We ran B2GP-PLYP-D3(BJ)//ωB97X-D3(BJ) on the reaction TaF<sub>5</sub>(py)(g) + e⁻ → TaF<sub>4</sub>(py)(g) + F⁻(g) (py: pyridine) (remark: not checked against measurements) and found that its thermochemical threshold at 0 K is 3.01 eV.